rev-vdW-DF2 predicts that the ruthenium acetylacetonate complex Ru(acac)2 adsorbed on Ru(10-15) (acac: acetylacetonate) has a d$_{min}$(Ru_ads-Ru_surf) of 2.52 Å, a closest C(ads)–Ru(surf) contact of 2.22 Å, a closest O(ads)–Ru(surf) contact of 1.96 Å, a longest intra-adsorbate C-C bond length of 1.51 Å, a longest Ru-O bond length in the adsorbate of 2.18 Å and a longest C-O bond length in the adsorbate of 1.37 Å.